DFT results

DFT (r2SCAN) predicts that an In atom (neighbours O at 2.05, 2.13, 2.14, 2.20, 2.24 and 2.64 Å; nearest metal Ga at 2.82 Å; 4.5 Å from the defect) at an O vacancy (charge +1; the missing O was bonded to 1 Ga and 2 Zn; nearest metals Ga at 1.5 Å, Zn at 2.0 Å, Zn at 2.0 Å, Ga at 2.9 Å and Ga at 3.0 Å) in melt-quenched amorphous InGaZnO₄ (quench rate 3 K/ps) (remark: not checked against measurements; a learned potential made the glass; this method's Ga and In couplings were 30 to 70% too small in two measured radicals; the isotropic part lacks core polarization; this form is never the stable one in HSE06) has an isotropic part of the ¹¹⁵In hyperfine tensor of 70.6 MHz, a weakest principal hyperfine coupling to the indium-115 nucleus of 68.7 MHz, an A_mid(¹¹⁵In) (hyperfine principal value of intermediate magnitude) of 68.8 MHz and a largest-magnitude principal value of the ¹¹⁵In hyperfine tensor of 74.3 MHz.